Simulation summary

reconstructed α-cristobalite SiO2(101) with NH2, after adsorbing 3.7 HCl per nm², 1.63 nm² cell | r2SCAN+rVV10 (remark: from a provisional projection; the surface is metastable, as it has a lower form) | mean ICOHP of the intact back bonds to O before the modification (surface Si bonded to 1 Cl of the added atoms): -8.87 eV | mean ICOHP of the intact back bonds to O after the modification (surface Si bonded to 1 Cl of the added atoms): -8.99 eV
hydroxylated cubic bixbyite Y2O3(111) (3.1 bridging OH/nm²), C atom (in C5HF6O2; bonded to H and 2 C) of reacted hexafluoroacetylacetone (enol) (split into C5HF6O2 (on Y) and H (on O)), coverage 0.52 per nm² | HSE06 ΔSCF on r2SCAN+rVV10 geometries (remark: its lab check passed, but had no case like this; other products may be lower; less sure, as electrons probably drifted into a level that the hole pulls down) | core-level C 1s binding energy (from the vacuum level of the adsorbate-free surface, calibrated to one measured line): 289.37 eV
Zn on Ga's site with added H near the interface of Si3N4 on the polar faces of GaN, 3.5 Å into the GaN from interface 1, the Ga face, (0001), of GaN against Si3N4 | r2SCAN meta-GGA (remark: one site in one model; its depth differs with its charge; not checked against measurements) | binding energy (positive if bound) relative to a free H atom (Fermi level at the VBM of GaN): 4.74 eV | binding energy (positive if bound) relative to a free H atom (Fermi level at mid-gap of GaN): 3.56 eV | binding energy (positive if bound) relative to a free H atom (Fermi level at the CBM of GaN): 2.38 eV
Tl_i in amorphous Al2O3, charge +2, Fermi level at mid-gap, mean over cells' lowest sites | DD-PBE0 on r2SCAN geometries (remark: not checked against measurements; a learned potential made the glass; charge or spin leaves the guest in some cells; the glass settled further in some cells) | solution energy (against a free Tl atom): 0.58 eV
θ-Al2O3 (space group C2/m), Si substitutional on Al neighboring a Hf substitutional on Al, charge -1, spin 1/2, on the Al site with 4 O at a mean 1.77 Å and the Al site with 6 O at a mean 1.93 Å, about Cs symmetry, nucleus: Al with 6 O at 1.78 to 1.98 Å, 3.08 Å from the atom with the most spin, mean of 2 alike | DD-PBE0 on HSE06 geometries (remark: the isotropic part lacks core polarization) | isotropic ²⁷Al hyperfine coupling a: 43.2 MHz | axial ²⁷Al hyperfine coupling b (A∥ = a + 2b): 1.74 MHz
F-covered GaAs(110) at a coverage of 8.9 F atoms/nm², starting from the clean surface, reaction F(g) → F(surface), 1.35 nm² cell | RPBE//r2SCAN+rVV10 (remark: r2SCAN+rVV10 missed its lab check on metals; a rebuilt layer, which a real surface needn't reach) | mean reaction energy (from zero up to this coverage): -4.04 eV
Co_i in amorphous Hf2Si2O5N2, mean over cells' lowest sites | r2SCAN+rVV10 on r2SCAN geometries (remark: not checked against measurements; a learned potential made the glass; charge or spin leaves the guest in some cells) | transition level above valence band (+3/+2): 0.06 eV
SiH2I2 adsorbed on Si-terminated C54-TiSi2(111) precovered with 3.9 (Cp) per nm², 1.82 nm² cell | optB88-vdW//rev-vdW-DF2 (remark: the same calculation in rev-vdW-DF2 missed its lab check on clean surfaces; an adsorbed state may be short-lived; it may split as it lands; the layer has a lower arrangement that the search missed) | adsorption energy (negative if bound): -0.64 eV
thermal ALD of Mo on Mo(110) from Mo(CO)6, then CH3CH2OH, doses: 10 Pa for 2 s then 100 Pa for 10 s, with 5 s purges | a mean-field microkinetic model on RPBE//rev-vdW-DF2 (worse than guessing on published processes) (remark: this model missed its lab check; the model has no sink for the precursor's carbon, so any that stays limits growth; saturation is unsure, as dense layers rebuild the surface; unlimited, CVD-like growth from an endless supply of gas, with solid C favoured; not yet steady) | net Mo growth per cycle (400 °C): 1.1 atoms/nm²
diamond(111), with one H on each top C atom, after replacing 13.7 H per nm² by F, reaction H(surface) + 1/2 F2(g) → F(surface) + 1/2 H2(g), 0.88 nm² cell | rev-vdW-DF2//r2SCAN+rVV10 (remark: r2SCAN+rVV10 missed its lab check on metals) | mean reaction energy (from zero up to this coverage): -1.74 eV
strontium and niobium co-doped Hf0.5Zr0.5O2, monoclinic P21/c polymorph, 6.25% and 12.5% of cation sites respectively, stress-free, one quasi-random Hf13Zr13Nb4Sr2O64 cell | r2SCAN+rVV10 (remark: not checked against measurements) | mean optical permittivity: 4.88
the reaction TaF5* → TaF4* + F* on Si-terminated TaSi2(10-12) precovered with 13.8 H per nm², 1.53 nm² cell | harmonic transition-state theory on rev-vdW-DF2 (remark: this method missed its lab check on clean surfaces' barriers; the layer rearranges into a higher form than its reference, and a lower one may exist; may be too fast, as any rise to the separated fragments isn't counted) | log10 of the forward rate constant in s⁻¹ (200 °C): 2.8 | log10 of the forward rate constant in s⁻¹ (300 °C): 4.4 | log10 of the forward rate constant in s⁻¹ (400 °C): 5.5 | log10 of the reaction probability per collision from the gas (300 °C, if the layer doesn't block it): -7.1
tetragonal W2N (space group I4_1/amd), freestanding nanowire (growth direction [110], diameter 0.48 nm), 9 atoms per repeat, as W6N3 | RPBE on rescaled r2SCAN geometries (remark: partly reconstructed from the ideal cut; functionals differ widely on its moments) | largest atomic magnetic moment: 0.07 μB | lowest atomic magnetic moment (negative if opposed to the largest): -0.02 μB | net sum of the atomic magnetic moments (per 9-atom cell): 0.09 μB
bare (111)-oriented Ir, band of the rock of CH3 bonded to N (the 4th highest in wavenumber of 4 such; 5 modes per cell) at the reacting site after the step Hf(NMe2)4 → Hf(NMe2)3* + NMe2*, 1.0 nm² cell | r2SCAN+rVV10 (remark: such values missed their lab check in r2SCAN+rVV10; the product may have lower forms) | harmonic wavenumber of the band's lowest mode: 1075 cm-1 | harmonic wavenumber of the band's highest mode: 1092 cm-1
SiHCl3 adsorbed on Si-terminated PtSi(011) (axes b < a < c) precovered with 3.8 CH2CHCH2 per nm², 1.58 nm² cell | RPBE//rev-vdW-DF2 (remark: the same calculation in rev-vdW-DF2 missed its lab check on clean surfaces) | adsorption energy (negative if bound): 0.30 eV | change in adsorption energy from the clean surface (positive if weaker): 0.08 eV
4H-SiC (space group P63mc), As on Si's site next to vanadium (V, which isn't a vacancy) on Si's site, in its lowest form at each charge | DD-r2SCAN (remark: not checked against measurements) | relaxation volume (charge +1, Fermi level at the valence band top): 5.6 Å³ | relaxation volume (charge +1, Fermi level at the conduction band bottom): 6.1 Å³ | slope of the formation energy with tensile biaxial strain in the (001) plane (charge +1, Fermi level at the valence band top): -212 meV/% | slope of the formation energy with tensile strain under uniaxial stress along [100] (charge +1, Fermi level at the valence band top, minimum over orientations): -95 meV/% | slope of the formation energy with tensile strain under uniaxial stress along [100] (charge +1, Fermi level at the valence band top, maximum over orientations): -79 meV/%
vacant O site in amorphous InGaZnO4, mean over 8 sites with 2 Ga + 1 Zn around the O site, Fermi level at the conduction band minimum, against ½O2 | HSE06 hybrid DFT (remark: a learned potential made the glass; not checked against measurements) | formation energy (charge +2): 2.96 eV
monoclinic HfO2, Cu interstitial neighboring a La substitutional on Hf, net spin 0 μB at charge +2 and 1 μB at charge +1, in a metastable form at charge +1 | HSE06 hybrid DFT (remark: the host also self-traps holes; such barriers missed their lab check, and real ones can be far lower) | classical capture barrier from the configuration-coordinate curves (hole capture at charge +1): 0.00 eV | Marcus capture barrier (hole capture at charge +1): 0.00 eV
wurtzite Al0.67Sc0.33N(0001) film sandwiched between Ti-terminated TiN(111) electrodes under short-circuit conditions, 8 cation planes thick, ordered alloy with zigzag chains of the rarer cation, rock-salt TiN strained to fit the film, abrupt single-domain model, with Ta in place of the metal of the electrode's first plane at its top interface, polarized away from the top interface | LDA on r2SCAN+rVV10 geometries (remark: the same calculation in HSE06 missed its lab check; the electrode is strained by up to 5.6%; an electrode reconstructed) | electron barrier (interface that the polarization points away from): 0.49 eV | electron barrier (interface that the polarization points toward): 1.39 eV | hole barrier (interface that the polarization points away from): 2.37 eV | hole barrier (interface that the polarization points toward): 1.46 eV
antiparallel bilayer of GaSe-type AlSe on SnS2 midway between AbC AccA and AbC BaaB stacking, sites lettered from the bottom, anions in capitals, strained to a common lattice | rev-vdW-DF2 (remark: not checked against measurements) | electrostatic potential step (vacuum above minus below): 121.9 mV
wurtzite GaN co-doped with Sr (4.17% of cation sites) and Ge (4.17% of cation sites), stress-free, one quasi-random Ga44Sr2Ge2N48 cell, single domain | r2SCAN meta-GGA (remark: not checked against measurements) | elastic constant C11: 330 GPa | elastic constant C12: 126 GPa | elastic constant C13: 98 GPa | elastic constant C33: 362 GPa | elastic constant C44: 89 GPa
the reaction Al(N(CH3)2)2Cl* → Al(N(CH3)2)2* + Cl* on Al/Cu-terminated θ-CuAl2(101) | harmonic transition-state theory on RPBE//rev-vdW-DF2 | log10 of the forward rate constant in s⁻¹ (200 °C): 9.4 | log10 of the forward rate constant in s⁻¹ (300 °C): 10.2 | log10 of the forward rate constant in s⁻¹ (400 °C): 10.8 | log10 of the backward rate constant in s⁻¹ (300 °C, per site at unit coverages): 13.1 | log10 of the reaction probability per collision from the gas (300 °C): -2.1
β-Si3N4(0001) with 6.0 × 10¹⁴ NH2/cm² and 6.0 × 10¹⁴ NH/cm², etch step (*N)2(*NH)SnF + HF(g) + H2O(g) → (*N)2SnF2···*NH2 + H2O(g) (HF adding across the Sn-N back bond (to *NH), with H2O as the proton's relay; Sn in place of the reacting Si atom), 1.50 nm² cell | HSE06-D3(BJ)//r2SCAN+rVV10 with a CCSD(T) cluster correction (remark: not checked against measurements) | co-adsorption energy of both molecules before reaction (negative if bound): -1.36 eV
aqueous Zr(OH)3-OZr(OH)3 + H3PO4 reaction (Zr–O cleavage, ZrO2 cluster model), 3 further explicit waters, etchant at 1 mol/L, a path on which the metal first binds the new group | PBE0-D3(BJ)/SMD//B3LYP-D4 (remark: this method missed its lab check; the metal has fewer neighbors than in many solids, so may react far more easily than its film; the metal may hold too few waters; ωB97M-V's barriers on metals are below measured ones; forms with a further bridge, which can be much lower, were left out) | Gibbs energy barrier at 25 °C (largest rise from the reactants or any minimum reached first, even off the path): 51.5 kJ/mol | log10 of the Eyring rate per bond in s⁻¹ (25 °C, 1 mol/L of etchant): 3.8